DFT results

Within r2SCAN+SOC, Cs2PbI4 (C2/m) is found to have an energy separation of the spin-split valence bands of 0.00 meV, a valence-band spin-splitting coefficient α of 0.00 eV Å, a spin-splitting energy ΔE (CB) of 0.00 meV and a conduction-band spin-splitting coefficient α of 0.00 eV Å.

CH3KN2O (Pbca) was studied in r2SCAN+rVV10, where its bulk-to-shear modulus ratio equals 2.14, its v_l equals 4.58 km/s, its shear-wave speed c_s equals 2.46 km/s, its average acoustic velocity equals 2.75 km/s, its Debye characteristic temperature equals 374 K and its lower limit of lattice thermal conductivity equals 1.1 W/(m K).

Within DFT (r2SCAN), the yttrium gallium silicide Y2GaSi (Amm2) (remark: metallic, and in good metals electrons carry most of the heat) is found to have a bulk-to-shear modulus ratio of 1.33, a v_l of 5.73 km/s, a shear-wave speed c_s of 3.51 km/s, an average acoustic velocity of 3.88 km/s, a Debye characteristic temperature of 407 K and a lower limit of lattice thermal conductivity of 0.88 W/(m K).

Within r2SCAN shifted to the HSE06 gap, the potassium gallium fluoride K2GaF5 (C2/m) is found to have a direct absorption edge (α = 1 μm⁻¹) of 8.57 eV, a calculated optical absorption onset relative to E_g of 0.25 eV, a direct absorption edge (α = 10 μm⁻¹) of 9.10 eV, a direct-transition absorption coefficient α(589 nm) of 0.00 per μm and an ideal solar cell efficiency for a 0.5 μm thick absorber with direct absorption only of 0.0 %.